r2SCAN gives silver orthothiophosphate (Ag3PS4) (P-43n) (remark: signs depend on the cell's orientation) a SHG coefficient d14 of 15.9 pm/V.

r2SCAN predicts that ordered SnSe0.75S0.25 (Pm) (remark: signs depend on the cell's orientation) has a SHG coefficient d12 of -11.2 pm/V, a SHG coefficient d33 of -8.05 pm/V, a SHG coefficient d32 of 3.15 pm/V, a SHG coefficient d13 of -2.90 pm/V, a SHG coefficient d11 of -2.72 pm/V and a SHG coefficient d31 of 0.25 pm/V.

r2SCAN predicts that MgGaAlSe4 (I-4) (remark: signs depend on the cell's orientation) has a SHG coefficient d14 of 17.3 pm/V and a SHG coefficient d31 of -1.91 pm/V.

r2SCAN gives AgMg2InTe4 (I-42m) (remark: signs depend on the cell's orientation) a SHG coefficient d14 of 38.0 pm/V.

r2SCAN gives ordered Cd0.5Zn0.5Se0.5S0.5 (P3m1) (remark: signs depend on the cell's orientation) a SHG coefficient d33 of 35.3 pm/V, a SHG coefficient d22 of 3.07 pm/V and a SHG coefficient d31 of 1.05 pm/V.

r2SCAN gives CaSc2TiO6 (R3) (remark: signs depend on the cell's orientation) a SHG coefficient d11 of 3.29 pm/V, a SHG coefficient d31 of 1.10 pm/V, a SHG coefficient d22 of -1.10 pm/V and a SHG coefficient d33 of -0.09 pm/V.

r2SCAN predicts that WMoSe4 (P-6m2) (remark: signs depend on the cell's orientation) has a SHG coefficient d22 of -11.9 pm/V.

r2SCAN predicts that ordered W0.75Mo0.25Se0.5S1.5 (P-6m2) (remark: signs depend on the cell's orientation) has a SHG coefficient d22 of 9.55 pm/V.

r2SCAN gives Cu2ZnSiTe2S2 (C2) (remark: signs depend on the cell's orientation) a SHG coefficient d23 of -33.9 pm/V, a SHG coefficient d14 of -33.4 pm/V, a SHG coefficient d22 of -18.7 pm/V and a SHG coefficient d16 of 8.16 pm/V.

r2SCAN gives AgPd(BF4)F2 (P1) (remark: signs depend on the cell's orientation) a SHG coefficient d23 of 5.37 pm/V, a SHG coefficient d13 of 2.76 pm/V, a SHG coefficient d14 of -1.47 pm/V and a SHG coefficient d16 of -1.32 pm/V.

r2SCAN predicts that beryllium polyphosphate (BeP2O6) (C222_1) (remark: signs depend on the cell's orientation) has a SHG coefficient d14 of 0.27 pm/V.

r2SCAN predicts that In3PO4 (P63) (remark: signs depend on the cell's orientation) has a SHG coefficient d33 of -33.9 pm/V and a SHG coefficient d31 of -3.31 pm/V.